Simulation summary

AlN(10-10), with one F on each top Al and one H on each top N, surface F atom (bonded to Al, and to Mo of the adsorbate; level with the adsorbate-free surface's top heavy atom; one of 2 alike) beside intact adsorbed MoO2Cl2, surface coverage 1.08 nm⁻² by r2SCAN+rVV10 => bond length F-Al 1.70 Å, bond length F-Mo (to the adsorbate) 2.43 Å